First-principles data

We ran r²SCAN+D3(BJ)-ATM on MgZnPtO4 (space group Imma) and found that its average electronic part of the relative permittivity is 4.882 and its orientationally averaged refractive index in the long-wavelength limit is 2.209.